β-Si3N4(0001) with 6.0 NH2 and 6.0 NH per nm², etch step (*N)2(*NH)SiH + HF(g) → (*N)2(*NH)SiF + H2(g) (HF replacing H), 1.50 nm² cell
functional: r2SCAN+rVV10
remark: charges from the smooth valence density
net Bader charge on the Si atom involved in the reaction at the transition state: 3.07 e
net Bader charge on the F atom involved in the reaction at the transition state: -0.80 e

splitting of chemisorbed SiHCH3 into adsorbed SiCH3 and a hydrogen adatom on Si-terminated CoSi2(111)
functional: rev-vdW-DF2
remark: not checked against measurements
surface reaction energy ΔE, each adsorbate in its own cell: -0.23 eV

HfO2 [Pca21], Cr on Hf's site
functional: DFT-HSE06
remark: this method missed its lab check on levels
full width at half maximum of the emission band at 300 K for hole capture at charge -2: 0.74 eV

OH-terminated amorphous TiO2 (4.1 OH nm⁻²), HfCl4 adsorbed on a full inhibitor layer of butylphosphonic acid (bound by BuPO3H2 + OH* → PC4H10O3* + H2O; 3.4 per nm²), 1.46 nm² cell
functional: optB88-vdW//r2SCAN+rVV10
remark: not checked against measurements; one patch of a glass that a learned potential made
molecular adsorption energy (negative if bound): -1.57 eV